- the reaction dmpd* → CH3C(CH2)CHC(CH2)CH2* + H* on Ru(10-15), dmpd: 2,4-dimethylpentadienyl: harmonic transition-state theory on RPBE//rev-vdW-DF2 lg(k_fwd/s⁻¹) at 200 °C 4.6, lg(k_fwd/s⁻¹) at 300 °C 6.0, lg(k_fwd/s⁻¹) at 400 °C 7.1, common logarithm of the rate constant of the back reaction in s⁻¹ per site, at 300 °C and unit coverages 5.5
- dissociation of adsorbed MoOF into adsorbed MoF and O on Mo(111): harmonic transition-state theory on rev-vdW-DF2 (remark: this method missed its lab check on barriers) lg(k_fwd/s⁻¹) at 200 °C 4.5, lg(k_fwd/s⁻¹) at 300 °C 6.0, lg(k_fwd/s⁻¹) at 400 °C 7.1, common logarithm of the rate constant of the back reaction in s⁻¹ per site, at 300 °C and unit coverages 7.2